Computed values

Calculations on the reaction [C5H9O2]* + MoO2Cl2 → Cl* + [C5H9O2]MoO2Cl* at a full inhibitor layer of pivalic acid (bound by tBuCOOH → C5H9O2* + ½ H2; 3.9 per nm²) on clean TiN(100) (in-plane cell area 1.78 nm²) with r²SCAN+rVV10 (remark: not checked against measurements; from a constrained structure, not a true saddle; its electronic state is in doubt; the adsorbed precursor is ionized, so this holds only at about one per cell; the reference layer relaxed to a lower form) yield an activation energy from the adsorbed state of 3.11 eV.

Calculations on the etch step (*Ge)2(*SiH)Ge(OH) + H2O(g) → (*Ge)(*SiH)Ge(OH)2 + *GeH (H2O breaking the Ge-Ge back bond) on H-terminated Si0.5Ge0.5(100)-(2×1) with one H per dimer atom (A_cell = 1.22 nm²) with rev-vdW-DF2//r²SCAN+rVV10 (remark: r2SCAN+rVV10 missed its lab check on barriers; one random arrangement of the alloy) yield an activation barrier relative to the adsorbed reactants of 1.55 eV, a ΔE‡ measured from the separated reactants of 1.11 eV and a reverse barrier height of 0.74 eV.

With HSE06-D3(BJ)//r²SCAN+rVV10 with a ωB97M-V cluster correction, we obtain for the etch step (*Ge)GeF3 + HF(g) + H2O(g) → *GeH + GeF4(g) + H2O(g) (HF breaking the last Ge-Ge back bond, with H2O as the proton's relay; once the site has reacted with 2 HF) on (2×1)-reconstructed Ge(100) surface with each dimer atom capped by a single H (A_cell = 1.28 nm²) (remark: r2SCAN+rVV10 missed its lab check on barriers) an activation barrier relative to the adsorbed reactants of 2.56 eV and a ΔE‡ measured from the separated reactants of 1.66 eV.

Calculations on the reaction Ru(C6H6)(chd) → Ru(chd)* + C6H6* (Ru(C6H6)(chd) = (benzene)(1,3-cyclohexadiene)ruthenium) on pristine Co(0001) (in-plane cell area 0.84 nm²) with r²SCAN+rVV10 (remark: this method missed its lab check on barriers; a higher saddle may lie on the way; crowded by its periodic images; the adsorbed molecule has a nearly broken bond; the saddle may be that of another motion) yield an activation energy from the adsorbed state of 0.79 eV.

Calculations on the reaction GaCl3(g) + H* → GaCl2* + HCl(g) (exchange with a surface group; the two bonds swap partners) at a surface Si atom on H-covered Si(110) (1.25 nm² cell) with ωB97M-V//r²SCAN+rVV10 (remark: not checked against measurements; a higher saddle may lie on the way; other bonds change too) yield an activation barrier relative to the adsorbed state of 1.77 eV, an apparent barrier referenced to separated reactants of 1.19 eV, a reverse activation barrier measured from the adsorbed final state of 1.17 eV and an overall reaction barrier, maximum energy rise from any state to a subsequent state, including product desorption of 1.77 eV.

Calculations on the etch step *OH + *OH → *O + H2O(g) (H2O forming from OH and a neighbouring OH; once the site has reacted with 2 HCl) on amorphous HfO2 at zero adsorbate coverage (1.19 nm² slab cell) with r²SCAN+rVV10 (remark: not checked against measurements; one patch of a glass that a learned potential made; the initial surface may have a lower form) yield a barrier height of 1.15 eV and a reverse reaction barrier with the products still adsorbed of 0.32 eV.

Calculations on the etch step CH3F(g) → CH2 (on 3 W) + F (on 1 W) + H (on 3 W) (CH3F breaking its C-F bond) on bare WC(0001), ending in W (0.88 nm² slab cell) with RPBE//r²SCAN+rVV10 (remark: not checked against measurements; the saddle may be that of another motion) yield an activation barrier relative to the adsorbed state of 1.02 eV, an energy of the TS referenced to the separated reactants of 1.13 eV, an activation energy of the reverse reaction of 2.89 eV and an overall activation barrier (maximum energy increase from any state to a subsequent one) of 1.13 eV.

Calculations on the reaction SiMe(NMe2)3 → SiMe(NMe2)2* + NMe2* (SiMe(NMe2)3 = tris(dimethylamino)(methyl)silane) on pristine W(110) (in-plane cell area 1.13 nm²) with r²SCAN+rVV10 (remark: this method missed its lab check on barriers) yield an activation energy from the adsorbed state of 0.05 eV and a transition-state energy referenced to the reactants at infinite separation of -1.93 eV.

Calculations on the reaction O-H* + SiMe3(NMe2) → O-SiMe3* + HNMe2 (SiMe3(NMe2) = (dimethylamino)trimethylsilane) on amorphous SiO2 surface with an OH density of 4.1 nm⁻² (in-plane cell area 1.45 nm²) with rev-vdW-DF2//r²SCAN+rVV10 (remark: r2SCAN+rVV10 missed its lab check on barriers; one patch of a glass that a learned potential made; the saddle may be that of another motion; the slab has a lower form) yield an activation energy from the adsorbed state of 0.61 eV and a transition-state energy referenced to the reactants at infinite separation of -0.45 eV.

Calculations on the etch step (*N)2(*NH)SiH + HF(g) + H2O(g) → (*N)2SiHF···*NH2 + H2O(g) (HF adding across the Si-N back bond (to *NH), with H2O as the proton's relay) on (0001) surface of β-Si3N4 terminated by NH2 (6.0 nm⁻²) and NH (6.0 nm⁻²) (A_cell = 1.50 nm²) with HSE06-D3(BJ)//r²SCAN+rVV10 with a CCSD(T) cluster correction (remark: r2SCAN+rVV10 missed its lab check on barriers) yield an activation barrier relative to the adsorbed reactants of 1.07 eV, a ΔE‡ measured from the separated reactants of 0.07 eV, an E(TS) − E(adsorbed products) of 0.57 eV and an effective barrier (largest energy rise from an earlier to a later state along the pathway, including desorption) of 1.07 eV.

Calculations on the reaction O-H* + SiMe3(NMe2) → O-SiMe3* + HNMe2 (first ligand exchange) on 4H-SiC(0001), with one OH on each top Si atom (in-plane supercell area 0.98 nm²) with rev-vdW-DF2//r²SCAN+rVV10 (remark: r2SCAN+rVV10 missed its lab check on barriers; on the hexagonally stacked one of this polytype's two terraces) yield an activation barrier relative to the adsorbed state of 1.72 eV, an apparent barrier referenced to separated reactants of 1.18 eV, a reverse activation barrier measured from the adsorbed final state of 2.09 eV and an overall reaction barrier, maximum energy rise from any state to a subsequent state, including product desorption of 1.72 eV.

Calculations on the reaction MoOCl4 → MoOCl3* + Cl* (dissociative adsorption) on pristine Cu(111) surface (in-plane supercell area 0.88 nm²) with RPBE//r²SCAN+rVV10 (remark: r2SCAN+rVV10 missed its lab check on barriers; a higher saddle may lie on the way; the saddle covers only a later part of the step) yield an activation barrier relative to the start of the reaction pathway of -0.01 eV, an apparent barrier referenced to separated reactants of -0.39 eV and an activation energy of the reverse reaction of 0.07 eV.

Calculations on the ligand transfer Cl* + HCOOH → HCOO* + HCl, which hands HCOO to a top Ni atom (originally bonded to 5 Cl) on (10-14) NiCl2 surface (1.44 nm² slab cell) with RPBE//r²SCAN+rVV10 (remark: r2SCAN+rVV10 missed its lab check on barriers; a lower path may exist) yield an activation barrier relative to the adsorbed state of 1.30 eV, an energy of the TS referenced to the separated reactants of 1.01 eV, a reverse reaction barrier with the products still adsorbed of 0.07 eV and an overall activation energy with desorption included, taken as the largest climb from any state to a later one of 1.30 eV.

With r²SCAN on r²SCAN+rVV10 geometries, we obtain for the reaction Si-C + NH3 → Si-NH2 + H-C of one molecule with one Si-C bond in a-SiOCN containing 11 at.% H (Si40O40N18C10H14 cell) (site-averaged over 3 representative bonds) (remark: barely checked against measurements; the glass is a bond-switching model; probably about 0.2 eV too low, to judge by coupled cluster on molecules; at some sites it includes the molecule's move from another atom, where it may react more easily) an Ea (from the molecule's lowest state next to the bond) of 2.64 eV.

Calculations on the reaction pyridine → C5H4N* + H* (by C-H scission) on pristine Mo(110) (in-plane cell area 1.12 nm²) with r²SCAN+rVV10 (remark: this method missed its lab check on barriers) yield an activation energy from the adsorbed state of 0.82 eV and a transition-state energy referenced to the reactants at infinite separation of -2.35 eV.

With r²SCAN+rVV10, we obtain for the reaction O-H* + WCl5 → O-WCl4* + HCl on OH-covered Cu2O(100) (5.6 bridging OH per nm²), a model for native Cu oxide (in-plane cell area 1.43 nm²) (remark: this method missed its lab check on barriers; a lower, reacted state exists; an electron probably moves on adsorption; includes a rearrangement of the surface) an activation energy from the adsorbed state of 0.68 eV.